First-principles data

r2SCAN+rVV10 gives a slab model of the orthorhombic Pca21 HfO2 (011) surface (free-standing, 8 cation layers) (uncapped clean surfaces, c-axis polar, sides named for the polarization inherited from the bulk on cutting) (remark: not checked against measurements; the film left that phase as it relaxed, and what it became depends on the search) a spacing between cation layers 1 and 2 (counted from the polarization's positive face) of 1.125 Å, a spacing between cation layers 2 and 3 (counted from the polarization's positive face) of 2.503 Å, a spacing between cation layers 3 and 4 (counted from the polarization's positive face) of 1.259 Å, a spacing between cation layers 4 and 5 (counted from the polarization's positive face) of 2.417 Å, a spacing between cation layers 5 and 6 (counted from the polarization's positive face) of 1.259 Å and a spacing between cation layers 6 and 7 (counted from the polarization's positive face) of 2.503 Å.

r2SCAN+rVV10 predicts that a free-standing (101) film of 6 cation layers cut from polar orthorhombic (Pca21) ZrO2 (polar axis c, 1×2 cell, with 1 × (O²⁻ added on the positive face and O²⁻ taken off on the negative face) per 74 Å² cell) (remark: not checked against measurements) has a spacing between cation layers 1 and 2 (counted from the polarization's positive face) of 1.463 Å, a spacing between cation layers 2 and 3 (counted from the polarization's positive face) of 1.964 Å, a spacing between cation layers 3 and 4 (counted from the polarization's positive face) of 1.790 Å, a spacing between cation layers 4 and 5 (counted from the polarization's positive face) of 1.889 Å and a spacing between cation layers 5 and 6 (counted from the polarization's positive face) of 1.683 Å.

r2SCAN+rVV10 gives a slab model of the orthorhombic Pca21 Hf0.5Zr0.5O2 (010) surface (free-standing, 6 cation layers) ((1×2) surface cell, no adsorbates, polar axis along [001], Hf and Zr on alternating planes) (remark: not checked against measurements; it may have no barrier to the lower form; only metastable) a spacing between cation layers 1 and 2 (counted from the surface, mean of both faces) of 2.264 Å, a spacing between cation layers 2 and 3 (counted from the surface, mean of both faces) of 2.702 Å and a spacing between cation layers 3 and 4 (counted from the surface, mean of both faces) of 2.327 Å.